{"compound": "La3AgSiSe7", "space_group": "P63", "method": "r2SCAN shifted to the HSE06 gap", "calculated onset above band gap [eV]": 0.54, "onset of direct absorption at 10 per μm [eV]": 3.22, "direct absorption at 589 nm [per μm]": 0.00, "efficiency of an ideal solar cell 0.5 μm thick by direct absorption [%]": 6.8}
{"compound": "monoclinic Tl2In3Br5", "space_group": "C2/m", "method": "r2SCAN+rVV10 shifted to the HSE06 gap", "calculated onset above band gap [eV]": 0.04, "onset of direct absorption at 10 per μm [eV]": 2.93, "direct absorption at 589 nm [per μm]": 2.9, "efficiency of an ideal solar cell 0.5 μm thick by direct absorption [%]": 22.5}
{"compound": "6H-perovskite Ba3MgRu2O9", "method": "r2SCAN shifted to the HSE06 gap", "calculated onset above band gap [eV]": 0.11, "onset of direct absorption at 10 per μm [eV]": 2.96, "direct absorption at 589 nm [per μm]": 0.00, "efficiency of an ideal solar cell 0.5 μm thick by direct absorption [%]": 7.3}
{"compound": "monoclinic LiCuGeS3", "space_group": "P21/m", "method": "r2SCAN+rVV10 shifted to the HSE06 gap", "calculated onset above band gap [eV]": 0.01, "onset of direct absorption at 10 per μm [eV]": 3.15, "direct absorption at 589 nm [per μm]": 4.2, "efficiency of an ideal solar cell 0.5 μm thick by direct absorption [%]": 27.2}
{"compound": "monoclinic LaU2O6", "space_group": "P21", "method": "r2SCAN+U shifted to the HSE06 gap", "calculated onset above band gap [eV]": 0.07, "onset of direct absorption at 10 per μm [eV]": 2.12, "direct absorption at 589 nm [per μm]": 8.2, "efficiency of an ideal solar cell 0.5 μm thick by direct absorption [%]": 25.0}
{"compound": "α-GeSe", "space_group": "Pnma", "method": "r2SCAN+rVV10 shifted to the HSE06 gap", "calculated onset above band gap [eV]": 0.50, "onset of direct absorption at 10 per μm [eV]": 2.17, "direct absorption at 589 nm [per μm]": 8.1, "efficiency of an ideal solar cell 0.5 μm thick by direct absorption [%]": 20.4}
{"compound": "monoclinic AuInS2", "space_group": "P2/c", "method": "r2SCAN shifted to the HSE06 gap", "calculated onset above band gap [eV]": 0.54, "onset of direct absorption at 10 per μm [eV]": 2.85, "direct absorption at 589 nm [per μm]": 1.4, "efficiency of an ideal solar cell 0.5 μm thick by direct absorption [%]": 14.8}
{"compound": "monoclinic Tl2PrBiS4", "space_group": "P2/m", "method": "r2SCAN+rVV10 shifted to the HSE06 gap", "remark": "4f levels left out", "calculated onset above band gap [eV]": 0.60, "onset of direct absorption at 10 per μm [eV]": 2.67, "direct absorption at 589 nm [per μm]": 2.4, "efficiency of an ideal solar cell 0.5 μm thick by direct absorption [%]": 16.5}
{"compound": "monoclinic Na3Ca2TcO6", "space_group": "C2/m", "method": "r2SCAN shifted to the HSE06 gap", "calculated onset above band gap [eV]": 0.01, "onset of direct absorption at 10 per μm [eV]": 1.82, "direct absorption at 589 nm [per μm]": 13, "efficiency of an ideal solar cell 0.5 μm thick by direct absorption [%]": 14.0}
{"compound": "Sb2P5O16", "space_group": "Pc", "method": "r2SCAN shifted to the HSE06 gap", "calculated onset above band gap [eV]": 0.77, "onset of direct absorption at 10 per μm [eV]": 2.27, "direct absorption at 589 nm [per μm]": 0.00, "efficiency of an ideal solar cell 0.5 μm thick by direct absorption [%]": 6.4}
{"compound": "trigonal DyHoGeCl2", "space_group": "P3m1", "method": "r2SCAN+rVV10 shifted to the HSE06 gap", "remark": "4f levels left out", "calculated onset above band gap [eV]": 0.54, "onset of direct absorption at 10 per μm [eV]": 0.96, "direct absorption at 589 nm [per μm]": 38, "efficiency of an ideal solar cell 0.5 μm thick by direct absorption [%]": 5.6}
{"compound": "BaCr2S4", "space_group": "Pmmn", "method": "r2SCAN shifted to the HSE06 gap", "calculated onset above band gap [eV]": 0.05, "onset of direct absorption at 10 per μm [eV]": 2.61, "direct absorption at 589 nm [per μm]": 0.00, "efficiency of an ideal solar cell 0.5 μm thick by direct absorption [%]": 11.9}
{"compound": "monoclinic HfTiS6", "space_group": "Pm", "method": "r2SCAN+rVV10 shifted to the HSE06 gap", "calculated onset above band gap [eV]": 0.16, "onset of direct absorption at 10 per μm [eV]": 2.40, "direct absorption at 589 nm [per μm]": 3.3, "efficiency of an ideal solar cell 0.5 μm thick by direct absorption [%]": 24.9}
{"compound": "orthorhombic Dy2ZrS5", "space_group": "Pnma", "method": "r2SCAN shifted to the HSE06 gap", "remark": "4f levels left out", "calculated onset above band gap [eV]": 0.49, "onset of direct absorption at 10 per μm [eV]": 3.02, "direct absorption at 589 nm [per μm]": 0.098, "efficiency of an ideal solar cell 0.5 μm thick by direct absorption [%]": 11.1}
{"compound": "monoclinic V2AtCl5", "space_group": "Pm", "method": "r2SCAN+U+rVV10 shifted to the HSE06 gap", "calculated onset above band gap [eV]": 0.03, "onset of direct absorption at 10 per μm [eV]": 2.22, "efficiency of an ideal solar cell 0.5 μm thick by direct absorption [%]": 19.8}
{"compound": "AcBi2O4Br", "space_group": "P4/mmm", "method": "r2SCAN shifted to the HSE06 gap", "calculated onset above band gap [eV]": 1.16, "onset of direct absorption at 10 per μm [eV]": 3.92, "direct absorption at 589 nm [per μm]": 0.00, "efficiency of an ideal solar cell 0.5 μm thick by direct absorption [%]": 2.6}